Calculated properties

* orthorhombic zinc metasilicate (space group Ibam), arsenic-on-silicon substitution, 1 in 8: DFT-PBEsol net μ_spin per cell 1 μB, largest single-site spin moment (m_max) 0.195 μB
* La4Ti2Zn2BiAs3O4 (space group Fmm2): r²SCAN+D3(BJ) (remark: doubtful: it includes the strain energy of another functional's geometry) formation energy from the elements -2.07 eV per atom
* monoclinic Zr5Ru (space group C2/m), hafnium-on-zirconium substitution (13-fold site), 1 in 30: r²SCAN+SOC electronic density of states near the Fermi level (within about 0.4 eV) 1.082 states/eV per atom
* Cs2SnHg2Te4 (space group C2/m), (100) surface, 8.1 Å film: DFT (LDA) VBM depth below vacuum 4.64 eV
* A15 Nb3Si (space group Pm-3n), tantalum-on-niobium substitution, 1 in 24: DFT-PBEsol substitutional energy 0.15 eV
* cubic Fr2NaFeCl6 (space group Fm-3m): r²SCAN+rVV10 largest single-site spin moment (m_max) 4.073 μB
* Sr2PdIn2Sn4 (space group I4/mmm): HISS electronic density of states near the Fermi level (within about 0.4 eV) 0.416 states/eV per atom
* RhPt4, slab cut parallel to the (110) plane, about 9 Å thick ({210} on the underlying cubic axes): DFT (r2SCAN) work function 5.30 eV
* Fe3Ga, slab cut parallel to the (10-10) plane, about 13 Å thick, with Ni for the outermost Fe: HSEsol (remark: doubtful) work function 4.77 eV
* orthorhombic ScAu2Si (space group Cmcm), (001) facet, 3.5 Å film: DFT (r2SCAN) γ_surf 1.66 J/m²
* hexagonal TiPo (space group P63/mmc), (10-10) facet, 12.9 Å film: r²SCAN+SOC (remark: doubtful: it includes the strain energy of another functional's geometry) γ_surf -0.11 J/m²
* MnGa2O4 (space group C2/m), (010) surface, 6.0 Å film: hybrid DFT (HSE06) (remark: not the ground state) VBM depth below vacuum 5.81 eV
* tetragonal Rh2PtSn (space group P4/mmm), neutral tin vacancy, 32-atom cell: DFT-PBEsol electronic density of states near the Fermi level (within about 0.4 eV) 0.954 states/eV per atom
* RhAs3 (space group Im-3), Co substituting for Rh, 1 in 8: MACE-MPA-0 (machine-learned potential) substitutional energy 0.69 eV
* monoclinic Sc3NO3 (space group P21/m), (010) facet, 6.3 Å film: DFT (r2SCAN) γ_surf 2.01 J/m²
* orthorhombic Ca3SO5 (space group Imm2): DFT-PBEsol (remark: doubtful) orientationally averaged effective hole mass (harmonic average) 4.062 mₑ
* orthorhombic La2Rh5B4 (space group Fmmm), cobalt-on-rhodium substitution (site 1 of 3), 1 in 15: r²SCAN+rVV10 electronic density of states near the Fermi level (within about 0.4 eV) 0.337 states/eV per atom
* triclinic ordered Zr0.5Ti0.5Si2 (space group P-1), (010) facet, 10.0 Å film: DFT (r2SCAN) work function 3.86 eV
* CsCl-type ruthenium monoaluminide, tungsten-on-ruthenium substitution, 1 in 32: SCAN electronic density of states near the Fermi level (within about 0.4 eV) 0.679 states/eV per atom
* trigonal Nb4V2Mo3 (space group P-3m1), (11-20) facet, 4.5 Å film: DFT-PBEsol electronic density of states near the Fermi level (within about 0.2 eV) 1.514 states/eV per atom
* hexagonal Rb2KAs (space group P63/mmc), (0001) facet, 10.7 Å film: hybrid DFT (HSE06) theoretical bandgap 0.55 eV
* monoclinic titanium trisulphide (space group P21/m), nickel-on-sulfur substitution (site 2 of 3), 8.33% Ni: r²SCAN+rVV10 lattice parameter along the a axis 4.890 Å, b-axis lattice constant 3.428 Å, unit cell dimension c 8.836 Å, average distance from the dopant site to its nearest neighbor 2.168 Å, volume change per atom -1.098 %
* tetragonal ordered Hf0.8Zr0.2C (space group I4/mmm), (110) facet, 6.9 Å film: hybrid DFT (HSE06) work function 3.84 eV
* cubic Nb2VMo (space group Fm-3m): DFT (r2SCAN) volume per atom 16.2 Å^3/atom